DFT results

We ran DD-r2SCANH with spin-orbit coupling on cristobalite-type BAsO4 and found that its calculated band gap is 9.07 eV.

When H_i in PrAlH6 [R-3m, no. 166] is calculated with r2SCAN, against HSE06's band edges (remark: 4f levels left out), the defect's deepest level, from the nearer band edge is 0.56 eV, the defect's donor level, below the conduction-band bottom is 0.56 eV and the interstitial hydrogen's acceptor level above the valence-band top is 2.56 eV.